Simulation summary

Task: estimate the GGA-PBEsol result for monoclinic PtPdSi2 (space group P21/m, No. 11).
Answer: shortest bond length from Pd to its first coordination sphere 2.419 angstrom and longest Pd bond length in the first coordination shell 2.872 angstrom

Q: What does SevenNet-0 (machine-learned potential) give for tetragonal KLaHf2O6 (space group P4/mmm, No. 123)?
A: The bulk elastic modulus is 168 GPa.

Q: What does GGA-PBEsol give for tetragonal SrCaAl2O6 (space group P4/mmm, No. 123)?
A: The calculated Eg is 0.00 eV.

Q: What does MACE-MPA-0 (machine-learned potential) give for rhombohedral Ga5Al2SbAs6 (space group R3m, No. 160) (at p = 6 GPa)?
A: The mean atomic volume is 22.7 Å³ per atom.

Task: estimate the GGA-PBE result for tetragonal Ba2GeMoO6 (space group P4/mmm, No. 123).
Answer: mean atomic volume 13.4 Å³ per atom

Q: What does GGA-PBE give for NbCrB7C (space group Pm)?
A: The density of states within about 0.2 eV of the Fermi energy is 0.138 states/eV per atom.

Q: What does rSCAN give for orthorhombic Ti8CN7 (space group Cmmm, No. 65) ((001) biaxial strain, ε∥ = +3%, ε⊥ = 0)?
A: The density of states within about 0.4 eV of the Fermi energy is 0.421 states/eV per atom.

Q: What does PW91 give for TaVSe5 (space group I4mm) (at 3 GPa)?
A: The net spin moment is 0.06 μB/atom.

Q: What does DFT-LDA give for monoclinic PbFe2O4 (space group Cc, No. 9) (under +0.75% shear between [010] and [001])?
A: The net spin moment is 0.00 μB/atom.

Task: estimate the GGA-PBEsol result for CsPbBrCl2 (space group P4/mmm).
Answer: c13 6.97 GPa, c33 54.54 GPa, c44 4.10 GPa, Poisson's ratio (Voigt–Reuss–Hill average) 0.322, longitudinal wave velocity of the polycrystalline aggregate 2.896 km s⁻¹ and shear sound speed (polycrystalline) 1.484 km s⁻¹

Q: What does WC give for trigonal GaAl2NSb2 (space group P3m1, No. 156)?
A: The density of states within about 0.2 eV of the Fermi energy is 0.207 states/eV per atom.

Task: estimate the Stillinger-Weber (force field) result for hexagonal ordered Hg0.5Zn0.5S (space group P63mc, No. 186).
Answer: lowest q = 0 optical phonon frequency ν_opt (minus sign if imaginary) 39.07 cm⁻¹

Task: estimate the GGA-PBEsol result for tetragonal Ce2NbVO8 (space group I-4, No. 82).
Answer: net spin moment 0.17 μB/atom

Task: estimate the GGA-PBEsol result for beta-MoSi2 (space group P6222, No. 180).
Answer: E_f -0.58 eV per atom
When MoSi2 (I4/mmm) is measured, the formation enthalpy is -31.48 kcal/mol, or -0.455 eV/atom (298 K).

Task: estimate the GGA-PBEsol result for monoclinic CdFeSSe (space group Cm, No. 8).
Answer: mean atomic volume 22.7 Å³ per atom

Task: estimate the r²SCAN result for CrNbO4 (space group Cmmm) (+0.75% uniaxial strain along [010]).
Answer: net spin moment 0.50 μB/atom